First-principles data

We ran r²SCAN+rVV10 shifted to the HSE06 gap on rhombohedral Rb₂K₂ZnSb₂ (R3̄m, rhombohedral) and found that its ordinary refractive index at 589 nm is 2.53 and its refractive index along the c axis at 589 nm is 3.57. When tetragonal Fe₆CoIr (P4/mmm, tetragonal) is calculated with r2SCAN meta-GGA, the reflectivity (450 nm) is 51 %, the reflectivity (550 nm) is 57 %, the reflectivity (633 nm) is 59 % and the reflectivity (650 nm) is 59 %. We ran r2SCAN meta-GGA on Ca2PdCuP2 (P-6m2) and found that its first-neighbor distance r(Cu–P) is 2.33 angstrom, its first-neighbor distance r(Pd–P) is 2.33 angstrom and its first-neighbor distance r(Ca–Pd) is 3.09 angstrom. When triclinic C₃₀H₁₈N₆O₄S₁₂ (P1̄, triclinic) is calculated with r²SCAN+rVV10, the number of electrons in occupied 2p states per C atom is 2.4, the C 2p-band center vs. VBM (occupied states) is -6.53 eV, the number of electrons in occupied 1s states per H atom is 0.5, the H 1s-band center vs. VBM (occupied states) is -7.62 eV, the number of electrons in occupied 2p states per O atom is 4.6 and the O 2p-band center vs. VBM (occupied states) is -5.15 eV.